Computed values

1. K3 O8 P2 Tb1 [P21/m]: G0W0@r2SCAN, before the exciton (remark: 4f levels left out) calculated band gap by G0W0, before the exciton 8.55 eV
2. Br2 K4 S1 [R-3m]: G0W0@r2SCAN, before the exciton calculated band gap by G0W0, before the exciton 4.33 eV
3. O5 Si1 Sr3 [P4/ncc]: G0W0@r2SCAN, before the exciton calculated band gap by G0W0, before the exciton 6.50 eV
4. Ba3Hf2SnO9 [P-3m1]: G0W0@r2SCAN, before the exciton calculated band gap by G0W0, before the exciton 6.55 eV